With r²SCAN+rVV10, we obtain for Mo₂RhCo (No. 123) a density of states within about 0.2 eV of the Fermi level of 0.600 states/eV per atom and a mean Fermi velocity of 5.628 10⁵ m/s.

With WC, we obtain for Lu2Sc6SbAs7 (Imm2) (+2% uniaxial strain along [010]) a calculated band gap of 0.0 eV.